In2Al2P3As in P3m1, #156, silicon incorporated on the aluminum sublattice (next to 1 As and 3 P), 1 in 8 / r2SCAN meta-GGA (remark: doubtful: the moment doesn't fit the electron count, so bands are partly filled on this k-mesh) / total spin moment per cell: 0.556 Bohr magnetons / largest local magnetic moment (spin contribution): 0.115 Bohr magnetons
W4PtCuAl10 in I4/mmm, Fe substituting for Al (next to 8 Al and 4 W), 5% Fe / PBEsol+DMFT / max. long-lived d moment (PM state): 2.553 Bohr magnetons / largest instantaneous d-shell magnetic moment: 2.750 Bohr magnetons
Ba2Sr2P2O in I4/mmm, #139 / DFT (PBEsol) / VRH shear modulus G: 30.64 GPa / modulus of elasticity (Hill average): 76.62 GPa / C11: 110.0 GPa / C12: 24.04 GPa / C13: 24.39 GPa / C33: 95.27 GPa
Nb2IrCo3(10-10) surface in P63/mmc, #194, 8.2 Å film / HSE12s (remark: doubtful: the cells may be in different spin or electronic states, so their differences needn't come from the stated change) / work function φ: 4.1 eV
LaYCu2O4(11-20) surface in P-3m1, #164, 9.2 Å film / HSE06 hybrid DFT / γ_surf: 0.8 J m-2
Au5Ag2 in C2/c, (100) surface, 12.8 Å film / r2SCAN meta-GGA / density of states within about 0.2 eV of the Fermi energy: 0.249 states/eV per atom
VHfNbC3(11-20) surface in P3m1, #156, 4.7 Å film / r2SCAN+rVV10+SOC (remark: doubtful: it includes the strain energy of another functional's geometry) / γ_surf: 3.8 J m-2
Ta2Mo2S7Se in Cm, #8 / rev-vdW-DF2 / formation energy: -1.1 eV/atom
SrMg2PtGa in I4mm, #107 / DFT (PBEsol) / volume: 23 A^3/atom
TiAl5(100) surface in C2/m, #12, 11.7 Å film / DFT (PBEsol) / work function φ: 4.1 eV
ScZrTe in P4/nmm, (001) surface, 7.9 Å film / HSE06 hybrid DFT (remark: doubtful: it includes the strain energy of another functional's geometry) / γ_surf: 1.2 J m-2
Cd5Hg2S6Se in Imm2, #44, neutral cadmium vacancy (site 3 of 5), 28-atom cell, from the pure elements / DFT (PBEsol) / formation energy: 4.1 eV
Zr3S2TeSe3 in P1, #1 / r2SCAN+D3(BJ) / formation energy: -1.6 eV/atom
HgSbTeI(010) surface in Cm, #8, 10.6 Å film / DFT (PBEsol) / ionization potential: 4.9 eV
HfFe4Ge6(100) surface in I-42m, #121, 9.1 Å film / DFT (PBEsol) / largest local magnetic moment (spin contribution): 2.203 Bohr magnetons
PdCuZn2 in P4/mmm / HSE06 hybrid DFT / density of states within about 0.4 eV of the Fermi energy: 0.271 states/eV per atom
Mg2SeTe in P4/mmm / DFT-LDA (remark: doubtful) / hole eff. mass (directional harmonic avg.): 0.314 m_0
Ba2Hg in I4/mmm, #139, gold incorporated on the mercury sublattice, 1 in 9 / DFT-LDA (remark: doubtful: it includes the strain energy of another functional's geometry) / ΔE_sub: -0.1 eV
Mg2PtAg2Pd in Pm, #6 / HSE06 hybrid DFT (remark: doubtful: it includes the strain energy of another functional's geometry) / energy of mixing ΔE_mix (reference states: Mg2PtPd3 and Mg2PtAg3, both in space group Cmmm): -21.52 meV/atom
InGa2BAs4(010) surface in Cm, #8, 7.8 Å film / HSE06 hybrid DFT / ⟨d_NN⟩: 2.274 Å / separation of the film's two opposite outermost atomic planes: 6.831 Å / minimum distance between any two atoms: 2.045 Å
Ba3CaPd in R-3m, #166, titanium incorporated on the calcium sublattice, 1 in 7 / r2SCAN meta-GGA / ΔE_sub: 2.1 eV
In3Ga4P5As2 in Cm, #8 / TPSSh / calculated largest energy gap near the Fermi level: 0.997 eV / calculated electronic gap between occupied and empty levels: 0.997 eV
α-gallium oxide(11-20) surface, 5.0 Å film / HISS / ionization potential: 8.7 eV
TiNb2Mo(110) surface in Fm-3m, #225, 4.5 Å film / DFT (PBEsol) / γ_surf: 2.3 J m-2
antifluorite magnesium germanide, hafnium incorporated on the magnesium sublattice, 1 in 16 / HSE06 hybrid DFT (remark: doubtful: it includes the strain energy of another functional's geometry) / ΔE_sub: 1.1 eV
Ta2AlC MAX phase in P63/mmc, Sb substituting for Ta, 1 in 16 / HSE06 hybrid DFT / ΔE_sub: 5.5 eV
MgTi2C in R3m, #160 / HSE06 hybrid DFT / calculated energy gap: 0.0 eV
Ag3PTe4 in Pmn21, Br substituting for Te (site 3 of 3), 6.25% Br / HSE06 hybrid DFT / calculated electronic gap between occupied and empty levels: 0.000 eV
Ti3Co2Cu3 in P-62m, #189, palladium incorporated on the copper sublattice, 1 in 9 / r2SCAN meta-GGA / density of states within about 0.4 eV of the Fermi energy: 0.616 states/eV per atom
Ba3ZnN2O(110) surface in P4/mmm, #123, 11.5 Å film / HISS / calculated minimum direct band gap: 1.652 eV
BaMg4Ge3 in P4/mmm, #123, neutral magnesium on the germanium site (8-fold site), 32-atom cell / HSE06 hybrid DFT / density of states within about 0.4 eV of the Fermi energy: 0.187 states/eV per atom
PbCd5Se6 in R3, #146, neutral selenium vacancy (site 3 of 4), 24-atom cell, from the pure elements / DFT (PBEsol) / formation energy: 2.3 eV